| Compound | Case | Theory | Net spin population on the first reactant's atoms |
|---|---|---|---|
| gas-phase silylation TS for MoOCl3 + Si2Cl6 → MoO(SiCl3)Cl2 + SiCl4 | reaction path with 2S+1 = 2 | ωB97X-D3(BJ) | 0.97 |
| the reactant complex of the gas-phase ligand exchange RhF6 + Zn(C2H5)2 → Rh(C2H5)F5 + Zn(C2H5)F | quartet | ωB97X-D3(BJ) | 1.09 |